{"formula": "cubic titanium(IV) carbide", "sg": "No. 225", "case": "Ir diffusion by exchange with a vacancy, at a Ti lattice site with a paired Ti vacancy, rich limits bounded by the pure elements or by spontaneously forming vacancies, no competing compounds included", "xc": "r²SCAN", "remark": "this method missed its lab check; diffusion in real samples may be far faster", "diffusion activation energy at the equilibrium vacancy concentration under Ti-rich conditions [eV]": 10.93, "diffusion activation energy at the equilibrium vacancy concentration under C-rich conditions [eV]": 10.13}
{"formula": "a-InGaZnO (In:Ga:Zn = 4:2:3)", "case": "In atom (bonded to 6 O; 3.56 Å from the defect) at an O vacancy holding one H (charge -1; as H on metal; the missing O was bonded to 1 In, 1 Ga and 2 Zn; nearest metals Zn at 1.6 Å, Ga at 1.7 Å, Zn at 2.0 Å, In at 2.6 Å and Zn at 3.2 Å)", "xc": "r²SCAN", "remark": "such values missed their lab check, which had only other elements; a learned potential made the glass; it may ionize in a larger cell; metals trap two of the electrons, and in HSE06 such forms are almost never as stable as charge +1", "¹¹⁵In C_Q [MHz]": -137, "electric field gradient asymmetry parameter": 0.65}
{"formula": "4H-carborundum", "case": "Si antisite on the C site neighboring a substitutional B impurity at the C site, 4H polytype, charge 0, spin 1/2, on the quasi-cubic site of C and the quasi-cubic site of C, about C1 symmetry, nucleus: Si with 2 C at 1.85 Å, 1 B at 1.92 Å and 1 Si at 2.19 Å, 1.92 Å from the atom with the most spin", "xc": "PBEsol on HSE06 geometries", "site spin magnetisation (Voronoi-cell integration) [electrons]": 0.104}
{"formula": "NiAl", "sg": "Pm-3m", "case": "adsorbed atomic F on the (110) surface, unreconstructed, with the step along [1-11], on the vicinal (5 4 -1) surface with terraces 10.5 Å wide, one F per 9.9 Å of step, with F in the terrace's middle, bonded to 1 Al of the terrace", "xc": "PBEsol", "remark": "converged only to about 0.04 eV", "work function minus that of the bare surface [eV]": 0.45}
{"formula": "diamond cubic Si", "sg": "Fd-3m", "case": "In on Si's site next to interstitial O, net spin 1 μB at charge 0 and 0 μB at charge -1", "xc": "r2SCAN + one-dimensional multiphonon theory with HSE06 coupling", "remark": "the pair isn't bound at some charges; one vibration describes it poorly; from an extrapolated curve; such values missed their lab check badly, and real capture can be far faster", "direct NMP electron capture cross section, 300 K, charge state 0 [cm²]": 2.2e-22}
{"formula": "Si_Nb in a-Ni₆₀Nb₄₀", "case": "unweighted average over sites", "xc": "RPBE on r2SCAN geometries", "remark": "not checked against measurements; a learned potential made the glass; only 1 site gave a value; sites were chosen for an easy hop of the host's atom", "energy barrier for hopping into an adjacent Nb vacancy [eV]": 0.18}
{"formula": "bare TiN(100)", "case": "ordered monolayer of the thiol C6H5F9S (R-SH → RS* + ½ H2, R = 1H,1H,2H,2H-perfluorohexyl), 3.74 molecules per nm², 2 per cell", "xc": "r2SCAN+rVV10 on rev-vdW-DF2 geometries", "remark": "not checked against measurements", "monolayer formation energy per molecule from the uncoated substrate and the vapor (negative values favorable) [eV]": -1.80, "WF of the uncoated surface [eV]": 2.78}
{"formula": "Rh interstitial in a-Si₂N₂O", "case": "total cell charge 0, mean over cells of the lowest-energy site", "xc": "PBEsol on r2SCAN geometries", "remark": "not checked against measurements; a learned potential made the glass; the guest binds to a flaw of the glass in some cells", "solution energy referenced to bulk Rh [eV]": 2.12, "solution energy with a gas-phase Rh atom as reference [eV]": -4.56}
{"formula": "rs-GaN with 4.17 cation% Ca and 4.17 cation% Sn", "case": "zero pressure, one Ga₄₄Ca₂Sn₂N₄₈ SQS", "xc": "r2SCAN+rVV10", "effective coordination number of gallium": 5.9, "d_mean(Ga), bond length [Å]": 2.113, "effective coordination number of tin": 6.0, "d_mean(Sn), bond length [Å]": 2.161, "effective coordination number of calcium": 6.0, "d_mean(Ca), bond length [Å]": 2.303}
{"formula": "H₃PO₄ attack on a Ga(OH)₂(H₂O)-PH₂ cluster representing GaP with Ga–P bond rupture in aqueous medium", "case": "1 M etchant, 6 more waters treated explicitly, bond from the metal to the incoming group forms first", "xc": "ωB97M-V/SMD//B3LYP-D4", "remark": "this method missed its lab check; includes the metal's uptake of water; the metal may hold too few waters", "reactant-complex free energy at 25 °C, referenced to the free reactants [kJ/mol]": -21.6, "Gibbs free energy of the first transition state (Ga-O bond formation) relative to the separated reactants at 25 °C [kJ/mol]": 3.5, "Gibbs energy change at 25 °C from the separated reactants to the first intermediate (bond uncleaved, metal bearing a new group other than water) [kJ/mol]": -38.1, "free energy of the hydrogen-transfer transition state TS2 with respect to the isolated reactants at 25 °C [kJ/mol]": 30.9, "relative free energy of the bond-intact second intermediate bearing a new non-aqua ligand on the metal (25 °C, sum of isolated reactants set to zero) [kJ/mol]": -23.8, "product-complex free energy at 25 °C, referenced to the free reactants [kJ/mol]": -43.9}
{"formula": "CuCl(110) surface", "case": "ligand transfer Cl* + HCOOH → HCOO* + HCl, which hands HCOO to a top Cu atom (originally bonded to 3 Cl), in-plane supercell area: 1.60 nm2", "xc": "r2SCAN+rVV10", "remark": "not checked against measurements; the whole slab distorted, so it may not be the real surface", "adsorption energy before reaction (negative if bound) [eV]": -0.69, "ΔE_rxn (separated reactants → separated products) [eV]": 0.51, "energy change from the separated reactants to the products as adsorbed, desorption not included [eV]": 0.23, "desorption energy of the gaseous reaction product [eV]": 0.28}
{"formula": "Si–H bond scission by HF₂⁻(aq) in the Si(OSiH₃)₂(SiH₃)–H cluster representing the native oxide of Si", "case": "1 M etchant, 3 more waters treated explicitly, associative channel", "xc": "ωB97M-V/C-PCM//B3LYP-D4", "remark": "this method missed its lab check", "ΔG‡(TS1) vs. separated reactants (Si–F formation + H transfer, 25 °C) [kJ/mol]": 51.6, "ΔGIM relative to the sum of the isolated reactants (adduct intermediate, T = 25 °C) [kJ/mol]": 29.6, "ΔG‡ of TS2 (Si–H scission with H transfer, 25 °C) measured from the separated reactants [kJ/mol]": 62.9}
{"formula": "β-Si3N4(0001) with 6.0 NH2 and 6.0 NH per nm²", "case": "band of the antisymmetric C-H stretch of CH3 bonded to N (mixed with the antisymmetric C-H stretch of CH3 bonded to C; the higher in wavenumber of 2 such; 2 modes per cell) at the reacting site after the step N-H* + Mo(NtBu)2(NMe2)2 → N-Mo(NtBu)2(NMe2)* + HNMe2, 1.5 nm² cell", "xc": "rev-vdW-DF2", "remark": "the product may have lower forms", "average length of the bonds undergoing the stretching vibration [Å]": 1.101}
{"formula": "CH₃CHCH adsorbate on the silicon-terminated (111) face of CoSi₂ already covered by 16.1 additional silicon atoms per square nanometer", "case": "periodic surface cell of 1.12 square nanometres", "xc": "rev-vdW-DF2", "adsorbate net charge from Bader charge analysis [e]": -0.64, "work function change upon adsorption, ΔΦ [eV]": -0.55, "maximum harmonic vibrational wavenumber of the adsorbate [cm⁻¹]": 3028}
{"formula": "H/Ge(111) at a coverage of one H on every top-layer Ge atom", "case": "etch step (*Ge)3GeH + N2O(g) → (*Ge)2GeH-O-*Ge + N2(g) (N2O inserting O into the Ge-Ge back bond), lateral cell size: 1.25 nm²", "xc": "rev-vdW-DF2//r2SCAN+rVV10", "remark": "r2SCAN+rVV10 missed its lab check on barriers; a lower path may exist", "activation barrier relative to the adsorbed reactants [eV]": 1.92, "ETS (relative to separated reactants) [eV]": 1.77, "transition-state energy relative to the adsorbed products [eV]": 3.78, "max(E_later − E_earlier) over all pairs of states on the reaction pathway, desorption included [eV]": 1.92}
{"formula": "C", "sg": "Fd-3m", "case": "Al on C's site next to Be on C's site, charge +1, spin 1, about C3v symmetry, nucleus: C with 3 C at 1.50 to 1.52 Å and 1 Al at 1.96 Å, with the most spin, mean of 3 alike", "xc": "HSE06", "¹³C hyperfine A-tensor eigenvalue closest to zero [MHz]": 17.1, "middle principal component of the carbon-13 HFC tensor (ordered by magnitude) [MHz]": 17.8, "largest-magnitude principal value of the ¹³C hyperfine tensor [MHz]": 74.8, "core-polarization correction to the ¹³C Fermi-contact hyperfine coupling [MHz]": -22.1}
{"formula": "a-InGaZnO (In:Ga:Zn = 3:1:1)", "case": "O atom (bonded to 3 In and 1 Zn; 2.98 Å from the defect) at an O vacancy holding one H (charge +1; as H on metal; the missing O was bonded to 1 In and 2 Ga; nearest metals Ga at 1.9 Å, Ga at 2.2 Å, In at 2.8 Å, In at 3.4 Å and In at 3.5 Å)", "xc": "r²SCAN", "remark": "not checked against measurements; a learned potential made the glass; without the cell's charged background, about 0.2 eV higher per unit of positive charge; with the core hole its sign may differ", "O 1s XPS binding energy shift (initial-state approximation) referenced to the mean of all O sites in the defect-free film [eV]": 0.05, "initial-state O 1s core-level binding energy shift relative to the same atom in the defect-free structure [eV]": 0.18}
{"formula": "a-InGaZnO (In:Ga:Zn = 2:3:1)", "case": "In atom (bonded to 5 O at 2.06 to 2.62 Å), defect-free quenched configuration #3", "xc": "LAK on r2SCAN geometries", "remark": "such values missed their lab check, which had only other elements; a learned potential made the glass", "¹¹⁵In C_Q [MHz]": 511}
{"formula": "tetragonal moly disilicide", "sg": "No. 139", "case": "substitutional vanadium impurity at the Mo site", "xc": "r²SCAN", "remark": "not checked against measurements; may not be converged with the cell's size", "solution energy of V relative to bulk V and bulk Mo [eV]": 0.13}
{"formula": "hafnium zirconate", "sg": "No. 7", "case": "O vacancy neighboring a substitutional Y impurity at the Zr site, O site, 1 Hf + 2 Zr neighbours at a mean 2.11 Å, net moment 1 μB at charge +2 and 0 μB at charge +1", "xc": "DD-r2SCAN", "remark": "the host also self-traps holes; from an extrapolated curve; such barriers missed their lab check, and real ones can be far lower", "Eb,p (classical, CC diagram, q = +1 before capture) [eV]": 0.04, "activation barrier for capture of a hole at charge +1, Marcus model [eV]": 0.05}
{"formula": "surface reaction SiF₃N(CH₃)₂* → SiF₂N(CH₃)₂* + F* over ZrSi₂(021), Si-terminated, axes c < a < b", "xc": "r2SCAN+rVV10//rev-vdW-DF2", "remark": "the same calculation in rev-vdW-DF2 missed its lab check", "ETS − EIS, with the adsorbed reactant as initial state [eV]": 0.42, "saddle-point energy with respect to the gaseous reactant [eV]": -0.12}
{"formula": "the reaction IrCl(CO)* → IrCl* + CO* on Si-terminated IrSi(011) (axes b < a < c) precovered with 2.5 Cl per nm²", "case": "1.57 nm² cell", "xc": "optB88-vdW//rev-vdW-DF2", "remark": "the same calculation in rev-vdW-DF2 missed its lab check on clean surfaces' barriers; an adsorbed state may be short-lived", "ETS − EIS, with the adsorbed reactant as initial state [eV]": 1.13}
{"formula": "N₂H₄ on fluorinated monoclinic ZrO₂(1̄11) with 18.0 F/nm²", "case": "intact molecule, surface coverage 0.75 nm^-2", "xc": "r2SCAN+rVV10", "remark": "not checked against measurements; the surface is metastable, as it has a lower form; a bond of the surface opens", "adsorbate binding energy Eb (more negative = stronger binding) [eV]": -1.52}
{"formula": "hexagonal boron nitride", "case": "P at an interstitial site", "xc": "DD-RSH-CAM", "remark": "a lower state may be missing; this method missed its lab check", "(−/3−) defect level above the top of the valence band [eV]": 5.22, "(−/3−) defect level below the bottom of the conduction band [eV]": 1.51}